## Zr2AlN (zirconium aluminum nitride) (R-3m)
PBEsol results
(ρλ)_ab: 17.91 10⁻¹⁶ Ω m²
ρ × λ parallel to the c axis: 16.01 10⁻¹⁶ Ω m²

## Ti2AlC (titanium aluminum carbide) (R3m)
r²SCAN results
(ρλ)_ab: 13.64 10⁻¹⁶ Ω m²
ρ × λ parallel to the c axis: 105.7 10⁻¹⁶ Ω m²
relative energy vs. the P63/mmc polymorph: 27.16 meV/atom